Simulation summary

r²SCAN predicts that Ta₂WCN₂ [Pm, #6] has a lattice constant a of 5.174 Å, a b of 2.889 Å, a lattice parameter c of 5.238 Å, a theoretical density of 14.27 g/cc, an average nearest-neighbour interatomic distance of 2.079 Å and an avg. distance from W to its 6 NNs of 2.147 Å.

LDA predicts that Sb substituting for Te in Hf3SSe4Te [P3m1] (1 in 4) (remark: doubtful: it includes the strain energy of another functional's geometry) has a substitutional energy of 1.22 eV.